First-principles data

MACE-MPA-0 (machine-learned potential) gives Ga2FeCr [P4/mmm] (+1.6% strain applied along the [110] axis) a mean atomic volume of 13.6 A^3/atom. DFT (LDA) gives CdHgTe2 [P3m1] (+1% biaxial strain in the (0001) plane) a lowest q = 0 optical phonon frequency ν_opt (minus sign if imaginary) of 22.90 cm-1.